First-principles data

## (101)-oriented alpha-cristobalite SiO2 with a silanol number of 4.9 OH/nm2 (all single silanols), reaction B-O-H* + ZrCl4 → B-O-ZrCl3* + HCl (next cycle's ligand exchange; following O-H* + BCl3 → O-BCl2* + HCl and then O-BCl2* + H2O → O-BCl(OH)* + HCl and then O-BCl(OH)* + H2O → O-B(OH)2* + HCl; the grafted B is bonded to one O of the surface), 1.63 nm² surface cell
rev-vdW-DF2//r²SCAN+rVV10 results
remark: r2SCAN+rVV10 missed its lab check on barriers
activation energy E_a measured from the adsorbed state: 0.65 eV
TS energy relative to isolated reactants: -0.29 eV
E_a,rev (from adsorbed products): 0.26 eV
overall barrier for reaction and desorption, taken as the largest uphill energy difference from any earlier to any later state: 0.94 eV

## monoclinic HfO2 (P21/c), Ti on Hf's site next to interstitial Li, net spin 0 μB at charge +1 and 1 μB at charge 0
DD-r²SCAN results
remark: such values missed their lab check
photon energy of vertical emission on electron capture at charge +1, if radiative: 1.74 eV
vertical optical transition energy for electron ionization at q = 0: 3.96 eV